Calculated properties

r²SCAN run on diffusion of the pair of substitutional Cu and a vacancy on Ta sites along the (0001) twin boundary in WC-type TaN (remark: not checked against measurements; not relaxed in its magnetic state) finished: segregation energy from the same defect in bulk TaN (negative if bound) = -1.35 eV